First-principles data

Compound	Symmetry	System	Theory	Maximum host-atom displacement [Å]
monoclinic PdTe<sub>2</sub>O<sub>5</sub>	C2/c	O<sub>i</sub><sup>0</sup> center, 32-atom cell	HSE06 hybrid DFT	0.510